DFT results

optB88-vdW//rev-vdW-DF2 run on the reaction Rh(hfac)(CO)2* → Rh(CO)2* + hfac* on Rh(111) precovered with 7.6 H per nm², 1.57 nm² cell, hfac: hexafluoroacetylacetonate (remark: the same calculation in rev-vdW-DF2 missed its lab check on clean surfaces' barriers; the barrier may be too high, as the path starts above the reactants' lowest state) finished: activation barrier relative to the adsorbed reactant = 0.89 eV, energy of the activated complex relative to the reactant in the gas phase = -2.21 eV, coverage-induced shift of the transition-state energy from its clean-surface value, both relative to the gas phase = 0.30 eV
r2SCAN+rVV10//rev-vdW-DF2 run on reaction Ir(C2H4)2(Cp)* → Ir(C2H4)(Cp)* + C2H4* on Ir(211) precovered with 1.6 (Cp) per nm², surface cell area 1.82 nm² (remark: the same calculation in rev-vdW-DF2 missed its lab check on clean surfaces' barriers; an adsorbate's ring lies on the surface, and has nearly left its metal) finished: activation barrier relative to the adsorbed reactant = 0.42 eV
optB88-vdW//rev-vdW-DF2 run on the reaction HCOOH* → HCO* + OH* on Ru(0001) precovered with 2.0 CH2CHCHCH2 per nm², 1.02 nm² cell (remark: the same calculation in rev-vdW-DF2 missed its lab check on clean surfaces' barriers) finished: activation barrier relative to the adsorbed reactant = 0.34 eV, coverage-induced shift of the transition-state energy from its clean-surface value, both relative to the gas phase = 0.00 eV
rev-vdW-DF2 run on H abstraction from CH3CH(CH3)OH* forming CH3CH(CH3)O* and H* on Mo(110) functionalized with 2.3 acac per nm², 1.75 nm² cell, acac: acetylacetonate (remark: this method missed its lab check on clean surfaces' barriers; the layer has a lower arrangement that the search missed) finished: activation barrier relative to the adsorbed reactant = 0.20 eV